| formula | space group | theory | volume per atom [A^3/atom] |
|---|---|---|---|
| indium gallium aluminum arsenide (InGa4Al3As8) | R3m, rhombohedral | HSE06 | 23.6 |
| Li6Cl2I3Br | P1, triclinic | r²SCAN | 27.0 |
| La3P2S | Immm, orthorhombic | OFR2 | 26.2 |
| yttrium titanium indium carbide (YTi2InC) | P4/mmm, tetragonal | PET-OMat-S (machine-learned potential) | 18.0 |